Calculated properties

compound & case & functional & remark & C_Q (e²qQ/h) of ¹⁷O [MHz] \\
\hline
low-density a-InGaZnO$_4$ (ρ = 4.75 g/cm³) & O atom (bonded to 2 In and 1 Ga; 2.79 Å from the defect) at an O vacancy (charge +2; the missing O was bonded to 1 In, 1 Ga and 1 Zn; nearest metals Ga at 2.1 Å, In at 2.5 Å, Zn at 2.5 Å, In at 3.3 Å and Ga at 3.4 Å) & LAK on r2SCAN geometries & such values missed their lab check; a learned potential made the glass & 4.90 \\